compound, space group, method, remark, result
Na2 S2 Sr1, I4/mmm, PET-OMAD-S (machine-learned potential), doubtful: the cell is unstable against strain in DFT, elastic modulus C11 80.08 GPa; elastic modulus C12 10.13 GPa; elastic modulus C13 19.19 GPa; elastic modulus C33 103.3 GPa; elastic modulus C44 -3.32 GPa
Hg2 Mg2 Sr1, I4/mmm, PET-OMat-S (machine-learned potential), -, elastic modulus C11 36.90 GPa; elastic modulus C12 38.96 GPa; elastic modulus C13 27.02 GPa; elastic modulus C33 67.03 GPa; elastic modulus C44 18.89 GPa
CoTe, I4/m, SevenNet-l3i5 (machine-learned potential), -, elastic modulus C11 114.6 GPa; elastic modulus C12 79.62 GPa; elastic modulus C13 57.32 GPa; elastic modulus C33 169.5 GPa; elastic modulus C44 40.83 GPa
F1 Te2 W1, R-3m, PET-OMat-S (machine-learned potential), -, elastic modulus C11 84.86 GPa; elastic modulus C12 27.19 GPa; elastic modulus C13 63.08 GPa; elastic modulus C33 254.5 GPa; elastic modulus C44 -15.46 GPa
rubidium tribromide, R-3m, DFT (PBEsol), -, elastic modulus C11 8.26 GPa; elastic modulus C12 7.51 GPa; elastic modulus C13 7.03 GPa; elastic modulus C33 14.83 GPa; elastic modulus C44 0.09 GPa
Ag1 Sc1 Se2, P4_2/m, SevenNet-0 (machine-learned potential), -, elastic modulus C11 11.48 GPa; elastic modulus C12 1.55 GPa; elastic modulus C13 4.18 GPa; elastic modulus C33 44.46 GPa; elastic modulus C44 1.67 GPa
Ag1 Al1 Pt1 Rh1, F-43m, DFT (PBEsol), doubtful: the cell is unstable against strain in DFT, elastic modulus C11 162.3 GPa; elastic modulus C12 210.3 GPa; elastic modulus C44 47.09 GPa
N2 Y3, R-3m, DFT (r2SCAN), doubtful: the cell is unstable against strain in DFT, elastic modulus C11 215.8 GPa; elastic modulus C12 62.07 GPa; elastic modulus C13 35.08 GPa; elastic modulus C33 197.4 GPa; elastic modulus C44 -17.51 GPa
Ag6 Co1, R-3m, PET-OMat-S (machine-learned potential), -, elastic modulus C11 142.6 GPa; elastic modulus C12 78.08 GPa; elastic modulus C13 56.24 GPa; elastic modulus C33 163.4 GPa; elastic modulus C44 11.87 GPa
Cl3 Li1 Na2 O3 W1, R3, PET-OMAD-S (machine-learned potential), -, elastic modulus C11 30.50 GPa; elastic modulus C12 31.74 GPa; elastic modulus C13 21.61 GPa; elastic modulus C33 55.26 GPa; elastic modulus C44 0.84 GPa
Cr3 Nb2, I4/mmm, SevenNet-0 (machine-learned potential), -, elastic modulus C11 306.0 GPa; elastic modulus C12 175.9 GPa; elastic modulus C13 171.5 GPa; elastic modulus C33 169.3 GPa; elastic modulus C44 -67.50 GPa
MnIr2In4, R-3m, MACE-MPA-0 (machine-learned potential), not the ground state, elastic modulus C11 140.4 GPa; elastic modulus C12 116.3 GPa; elastic modulus C13 63.87 GPa; elastic modulus C33 170.1 GPa; elastic modulus C44 17.71 GPa